{"formula": "rhombohedral AlCoCu₂", "sg": "R3m", "case": "(11-20) surface plane, 3.9-Å-thick slab", "xc": "HSE06 hybrid DFT", "remark": "doubtful: it includes the strain energy of another functional's geometry", "surface energy [J/m²]": 1.5}
{"formula": "monoclinic K₄O₄Th", "sg": "C2/m", "case": "(010) surface plane, 3.7-Å-thick slab", "xc": "r2SCAN meta-GGA", "surface energy [J/m²]": 0.5}